Computed values

Task: estimate the LDA result for SnS-type Ge2STe monolayer, GeS side up and GeTe side down (relaxed from a polar initial structure) (remark: not checked against measurements; the polarization's branch is taken from another method; another form is lower than the polar one).
Answer: in-plane component of the 2D polarization 359 pC/m and effective charge per metal atom averaged over the polar displacement 5.5 e